Calculated properties

Crystal	Symmetry	System	Method	Remark	Result
TaN	P-6m2	cleavage through a sheet of S on N sites in the (10-10) plane, WC-type structure, 2.95 S per nm² or 1 per 4 primitive cells of the plane, neutral cell, cut between atomic planes 1.70 Å apart, with N outermost on one side and Ta on the other	RPBE on rescaled r2SCAN geometries	not checked against measurements; may be of another magnetic state	change in rigid work of separation per S atom relative to the pure crystal -2.50 eV; σ_max of the rigid traction–separation curve (estimated at the r²SCAN peak position) 50.8 GPa; relative shift of the maximum traction from the pure-crystal value, estimated at the opening of maximum traction in r2SCAN -8.3 %
amorphous GaZnO_x (Ga/Zn = 1/1)	-	H atom (of a hydroxyl; nearest O at 0.974 and 2.02 Å; its O has Ga at 1.92 Å (which has 4 O), Ga at 1.95 Å (4 O)) at an O vacancy holding two H (charge +2; as one H on metal and a hydroxyl; the missing O was bonded to 2 Ga and 1 Zn; nearest metals Ga at 1.9 Å, Ga at 1.9 Å, Ga at 3.5 Å, Zn at 3.8 Å and Ga at 3.8 Å)	r2SCAN	such values missed their lab check, which had only other elements; a learned potential made the glass; includes a lasting rearrangement of the glass	²H quadrupole coupling constant C_Q 0.265 MHz; EFG asymmetry parameter η 0.10
[Cr(C2O4)(OH)(H2O)3] in aqueous solution	-	octahedral, quartet, ligand bound by 2 carboxyl O; ligand, in any protonation state: oxalate	ωB97M-V/SMD//B3LYP-D4 with no outer waters	-	intrinsic atomic orbital (IAO) charge of the Cr atom 1.51 e; Knizia IAO charge on the oxalate ligand -1.42 e; mean IAO partial charge on the H₂O ligands 0.16 e; IAO partial charge of the OH ligand -0.57 e; max q_IAO(H) 0.443 e; Nα − Nβ on Cr 2.91
polar orthorhombic (Pca21) Hf0.5Zr0.5O2 with Al on 6.25% of the cation sites and Cl on 3.12% of the anion sites	-	stress-free, one quasi-random Hf15Zr15Al2O62Cl2 cell	HSE06	not checked against measurements; uncertain, as one strain is very soft	Hill-averaged bulk modulus 157 GPa; G_VRH 88 GPa
monoclinic hafnia	P2_1/c, #14	zirconium–copper defect pair (Zr_Hf–Cu_i), charge +2, spin 1/2, about C1 symmetry, nucleus: Hf with 7 O at 2.04 to 2.23 Å and 1 Cu at 2.55 Å, 2.55 Å from the atom with the most spin, the higher in isotropic coupling's size of 2 such	HSE06	-	integrated spin magnetization in the atom's Voronoi volume -0.005 electrons; Nd↑ − Nd↓ in the atom's PAW sphere -0.004 electrons
Zr-site co-substituted BaZrO3 perovskite (1 Mg + 2 Ta, 8-f.u. cell)	-	lowest-energy config. found, stress = 0, SG P4/mmm	DD-PBE0 on r2SCAN+rVV10 geometries	not checked against measurements; its symmetry isn't settled	calculated band gap 4.76 eV
bixbyite indium(III) oxide	-	nitrogen–vacancy defect pair (N_O–V_O), net spin moment: 1 μB for charge +2, 0 μB for charge +1, metastable defect configuration for charge +1	r2SCAN + one-dimensional multiphonon theory with HSE06 coupling	one charge is never the lowest (negative U); depends on where the coupling is taken; such values missed their lab check badly, and real capture can be far faster	electron capture cross section by direct multiphonon emission at 300 K for the defect in charge state +2 4e-14 cm²
GeSe (amorphous)	-	reaction Ge-Se + HCl → Ge-Cl + H-Se of one molecule with one Ge-Se bond, at one 2.43 Å bond picked as typical, with the attacked Ge bonded to 2 Se and 1 Ge, and the leaving Se to 2 Ge at an angle of 104° to the bond, at the transition state	r2SCAN+rVV10	a learned potential made the glass; the attacked bond doesn't fully break	imaginary normal-mode frequency with the remainder of the glass matrix immobilized 363 cm-1; separation between the Ge under attack and the departing Se 2.52 angstrom; separation between the Ge under attack and the incoming molecule's Cl 3.12 angstrom; d(Cl_molecule–H_transferred) 1.67 angstrom; interatomic distance between the departing Se and the migrating H 1.68 angstrom
amorphous 3:1:1 indium-gallium-zinc oxide	-	42 In atoms, sample 7, generated by quenching, no defect introduced	HSE06 on r2SCAN geometries	such values missed their lab check, which had only other elements; a learned potential made the glass	mean abs(C_Q) of In-115 over all sites 225 MHz; mean abs(C_Q) of ¹¹⁵In (16 sites, In–O CN = 5) 267 MHz; mean abs(C_Q) of ¹¹⁵In (24 sites, In–O CN = 6) 197 MHz
amorphous 1:3:2 indium-gallium-zinc oxide	-	O atom (bonded to 2 In and 2 Zn; 2.95 Å from the defect) at interstitial H (charge -1; as a hydroxyl; nearest metals Ga at 2.3 Å, Zn at 2.5 Å, Zn at 3.0 Å, In at 3.2 Å and Zn at 3.4 Å)	r2SCAN	such values missed their lab check; a learned potential made the glass; metals trap two of the electrons, and in HSE06 such forms are almost never as stable as charge +1	¹⁷O quadrupole coupling constant (C_Q) -1.68 MHz; EFG asymmetry parameter η 0.83
third activated complex of the reaction in which HBr splits the aluminum–phosphorus bond of AlCl2(H2O)-PH2 (a cluster mimicking AlP) in aqueous solution	-	3 further explicit waters, etchant at 1 mol/L, its parts already together, a path on which the metal first binds the new group; at this point: Al-P breaks	B3LYP-D4/C-PCM	-	length of the Al–P bond to the leaving group 3.202 angstrom; imaginary frequency (absolute value) 58 cm-1
Ta at the Σ11 (332)[1-10] symmetric tilt grain boundary in fcc Cu	-	one solute atom per 1.20 nm²	RPBE	only its sign in r2SCAN was checked against measurements	ΔW_sep per solute atom (Rice-Wang), solute at the most stable site of either fracture surface, negative for embrittlement 0.12 eV